| formula | space group | system | functional | result | observed |
|---|---|---|---|---|---|
| wurtzite indium nitride | - | at 15 GPa | HSE06+D3(BJ) | calculated band gap 1.1 eV | InN (P63mc) at ambient pressure: band gap 0.67 eV |
| InAlP2 | P3m1, no. 156 | -4.5% biaxial strain in the (0001) plane, other dimensions held | DFT (PBE) | mean electron effective mass 0.35 m_e | - |